First-principles data

r²SCAN gives a Zn atom (bonded to 4 O at 1.88 to 2.13 Å) in underdense amorphous InGaZnO4 of density 4.75 g/cm³ (sample 4, generated by quenching, no defect introduced) (remark: such values missed their lab check; a learned potential made the glass; the sign means little, as η is near 1) a ⁶⁷Zn quadrupolar coupling constant C_Q of -26.1 MHz and a quadrupole asymmetry parameter η of 0.97.